tetragonal AcBi₂BrO₄ in P4/mmm
functional: r2SCAN with spin–orbit coupling
spin splitting of the valence band: 0.00 meV
k-linear spin-splitting coefficient of the valence band: 0.00 eV Å
energy separation of the spin-split conduction bands: 0.00 meV
spin-splitting coefficient αCB: 0.00 eV Å

ScZr4Te8 in R-3m
functional: r2SCAN+rVV10
mean Bader charge on scandium atoms: 1.62 e
mean Bader charge on zirconium atoms: 1.68 e
mean Bader charge on tellurium atoms: -1.04 e

tetragonal ordered MgIn₀.₇₅Al₀.₂₅ in P4/mmm
functional: r2SCAN
real part of the relative permittivity at 633 nm: -19
absorptive part ε2 of the complex permittivity for 633 nm light: 26

triclinic BaF₈FeSn₂ in P-1
functional: r2SCAN+U
stiffness matrix element C24: 0.2 GPa
stiffness matrix element C25: -1.9 GPa
stiffness matrix element C26: 7.2 GPa
stiffness matrix element C34: -1.0 GPa
stiffness matrix element C35: -11.0 GPa
stiffness matrix element C36: 5.0 GPa

tetragonal BaCuFTe in P4/nmm
functional: r2SCAN
ab-plane hole mass: 0.51 m₀

monoclinic CrLi₂S₆Zr₂ in C2/m
functional: r2SCAN
Cr 3d orbital occupancy per atom: 4.7
barycentre of the filled part of the Cr 3d band referenced to the Fermi energy: -3.56 eV
Zr 4d orbital occupancy per atom: 2.7
S 3p orbital occupancy per atom: 4.8
barycentre of the filled part of the S 3p band referenced to the Fermi energy: -4.27 eV

Gd2PIBr in P3m1
functional: r2SCAN+rVV10
cell volume per atom: 29.5 Å^3/atom

rhombohedral Ba₂NiO₆Ru in R-3m
functional: r2SCAN+U
EFG tensor eigenvalue Vzz for Ni: -0.68 ×10²¹ V/m²
asymmetry parameter η of the Ni EFG tensor: 0.00
magnitude of the Ni quadrupole coupling constant: 2.68 MHz
highest NQR transition frequency for Ni: 1.34 MHz

rhombohedral FrIO₃ in R3m
functional: r2SCAN shifted to the HSE06 gap
zero-frequency electronic refractive index: 1.85
ε∞: 3.42
refractive index n (λ = 589 nm): 1.89
long-wavelength birefringence: 0.158
birefringence at 589 nm: 0.177
Abbe's number: 29

hexagonal La₂NiSi₃ in P6/mmm
functional: r2SCAN
stiffness matrix element C11: 208 GPa
stiffness matrix element C12: 50.8 GPa
stiffness matrix element C13: 49.7 GPa
stiffness matrix element C33: 154 GPa
stiffness matrix element C44: 64.4 GPa

trigonal CsF₆NbRb in P-31c
functional: r2SCAN
depth of the other spin channel's band edge below the valence band maximum: 5.36 eV
spin splitting between the conduction band edges: 0.43 eV

SrPd3Al2 in P6/mmm
functional: r2SCAN
electronic DOS at the Fermi energy: 0.22 per eV per atom